ordered W0.75Mo0.25N in #6 by AM05 (remark: doubtful: it includes the strain energy of another functional's geometry) -> formation energy -0.33 eV per atom
HfZrS4 in P2/m, -3% uniaxial strain along [010] by rVV10 -> energy relative to the unstrained cell 8.733 meV/atom, uniaxial stress, positive in tension -4.119 GPa
Nb2Al in P63/mmc by DFT (PBEsol) -> density of states within about 0.2 eV of the Fermi level 0.740 states/eV per atom, Drude plasma energy (mean over directions) 3.904 eV, Drude plasma energy (in the basal plane) 3.771 eV, Drude plasma energy (along c) 4.159 eV, resistivity times mean free path, ρλ (mean over directions) 11.69 10⁻¹⁶ Ω m², resistivity times mean free path, ρλ (in the basal plane) 11.49 10⁻¹⁶ Ω m²
La2CuAl7 in #99 by hybrid DFT (HSE06) (remark: doubtful: the average over energy may be far from the value at the Fermi level itself, and can even change the other way) -> density of states within about 0.2 eV of the Fermi level 0.309 states/eV per atom
Zr3CoNi2Si3 in #189 by DFT (PBEsol) -> density of states within about 0.2 eV of the Fermi level 0.552 states/eV per atom, shear modulus (Hill average) 87.09 GPa, Young's modulus (Hill average) 224.9 GPa, elastic constant C11 277.8 GPa, elastic constant C12 106.0 GPa, elastic constant C13 148.3 GPa
GaAl4BP6 in #8 by DFT (PBEsol) -> longitudinal speed of sound in a polycrystal 7.624 km/s, transverse speed of sound in a polycrystal 4.292 km/s, elastic Debye temperature 534.9 K
Pb4CdSnTe6 in #164 by B1WC -> calculated band gap 0.92 eV
MgHg2Zn3Se6 in #156 by DFT (PBEsol) (remark: without LO-TO splitting) -> highest zone-center phonon 307 cm⁻¹
KClF6 in #148, +2.25% axial strain along [11-20] at fixed cross-section by DFT (r2SCAN) -> calculated smallest direct gap 3.561 eV
Rh4As4SeS3 in R3 by DFT (LDA) (remark: doubtful: it includes the strain energy of another functional's geometry) -> formation energy -0.72 eV per atom
Hf3ZrO8 in P-43m by DFT (PBEsol) (remark: doubtful: two programs disagree under PBEsol) -> lowest optical phonon at the zone centre (negative if imaginary) -122.6 cm⁻¹
SrYRu2Si2 in #99 by DFT (r2SCAN) -> resistivity times mean free path, ρλ (along c) 19.54 10⁻¹⁶ Ω m²
TiCoAgCu in #99 by DFT (PBEsol) (remark: without LO-TO splitting) -> highest zone-center phonon 270 cm⁻¹
Pb2GeSSe2 in #44 by hybrid DFT (HSE06) -> calculated smallest direct gap 0.795 eV
LaZrSbO6 in #149 by DFT (PBEsol) (remark: without LO-TO splitting) -> highest zone-center phonon 635 cm⁻¹
LaGaSe2 in #4, (001) biaxial strain, ε = +2% by DFT (PBEsol) -> volume 24.7 Å³ per atom
ordered In0.2Ga0.4Al0.4P in #119 by BLYP+D3(BJ) (remark: doubtful: it includes the strain energy of another functional's geometry) -> formation energy -0.52 eV per atom
ordered Mg0.8Hg0.2S0.2Te0.8 in #160 by DFT (PBEsol) (remark: doubtful) -> mean electronic relative permittivity 6.922, long-wavelength refractive index (mean over directions) 2.631
ordered LaPtI0.75Br0.25 in #8 by r2SCAN+D3(BJ) -> density 7.811 g/cm³, mean distance to the nearest neighbour 2.971 Å, lattice constant a 24.27 Å, lattice constant b 4.374 Å, lattice constant c 7.568 Å, β of the conventional cell 108.0 °
HfTi2Li3 in #123 by optB88-vdW -> density of states within about 0.2 eV of the Fermi level 1.145 states/eV per atom, spin polarisation near the Fermi level -16.62 %, largest spin moment on one atom 0.586 μB
In6PAs2Sb3 in P3m1 by DFT (r2SCAN) (remark: without LO-TO splitting) -> highest zone-center phonon 304 cm⁻¹
tetragonal SrHfO3, +4.5% biaxial strain parallel to (100), zero out-of-plane strain by DFT (PBEsol) -> energy relative to the unstrained cell 62.06 meV/atom, mean in-plane stress, positive in tension 14.63 GPa
ordered Sn0.125Ge0.625Si0.25 in #160 by DFT (r2SCAN) -> calculated band gap 0.25 eV
CaAg2In in #225, under 6 GPa by r2SCAN-L -> volume 20.1 Å³ per atom